Simulation summary

Crystal & Space group & System & Theory & Br vibrational energy ħω (lowest of three modes, frozen host lattice) [meV] & Second-lowest of the three local vibrational mode energies of Br (host atoms fixed) [meV] & Highest vibrational mode energy ħω of Br (host atoms fixed) [meV] \\
\hline
Al2Pt & Fm-3m, no. 225 & bromine trapped by the platinum vacancy, nearest neighbors of Br: 8 Al & r²SCAN & 12 & 12 & 12 \\